DFT results

When interstitial O near the interface of amorphous SiO2 on amorphous InGaZnO4 (0.4 Å into the amorphous InGaZnO4 from interface 2, bonded to 1 O + 1 Si at charge +1, bonded to 1 Si + 1 Zn at charge -2) is calculated with HSE06 (remark: one site in one model; the glass itself may hold the carrier; the defect moves or rebonds away from this site; this method missed its lab check; includes rebonding), the unrelaxed trap level (+1 → 0, initial-state geometry) above the valence band top of amorphous InGaZnO₄ is 3.07 eV, the reorganisation energy released in charge state 0 after vertical charge transition from +1 is 2.33 eV and the mass-weighted structural difference between the equilibrium geometries in charge states +1 and 0 is 15.5 amu^½ Å.
When near-interfacial V_O in an amorphous HfO₂/InGaZnO₄ bilayer, both layers amorphous (0.0 Å from interface 1 in a-HfO₂, coordinated by 2 Hf, 1 In and 1 Zn) is calculated with HSE06 (remark: one site in one model; one charge is only metastable; includes a wider rearrangement of the stack; not converged with the cell's size; this method missed its lab check; includes rebonding), the unrelaxed trap level (0 → +1, initial-state geometry) above the valence band top of amorphous InGaZnO₄ is 1.33 eV, the reorganisation energy released in charge state +1 after vertical charge transition from 0 is 1.36 eV and the mass-weighted structural difference between the equilibrium geometries in charge states +1 and 0 is 9.8 amu^½ Å.